Q: What does r²SCAN ΔSCF give for the P_{C}-v_{Si} associate in 4H-SiC (4H polytype, charge -3, on the Si site with 4 C at 1.88 to 1.89 Å and the C site with 4 Si at 1.89 Å, atom: P with 3 Si at 2.18 Å, part of the defect) (remark: such values missed their lab check, which had only other elements)?
A: The P 2p XPS chemical shift vs. P on the Si site (q = +1) is -5.35 eV, the initial-state contribution to the P 2p core-level shift relative to substitutional P on the Si site in charge state +1 is -5.08 eV and the core-hole screening contribution to the P 2p binding-energy shift with respect to substitutional P_Si with charge +1 is -0.27 eV.